First-principles data

1. rutile tin(IV) oxide (space group P42/mnm), Ir-for-Sn substitution, net spin 2 μB at charge +1 and 1 μB at charge 0: HISS (remark: this method missed its lab check) (+/0) donor level above the valence band 2.09 eV, (+/0) donor level below the conduction band 1.96 eV
2. bare monoclinic HfO2(001), Cl atom (bonded to Zr) of intact adsorbed ZrCl4, coverage 0.95 per nm²: r2SCAN+rVV10 (remark: the surface is metastable, as it has a lower form; partly dissociated, with a bond stretched by over 18%; a bond of the surface opens) Cl-Zr bond distance 2.37 angstrom, z coordinate relative to the highest non-hydrogen atom of the slab without adsorbate 3.8 angstrom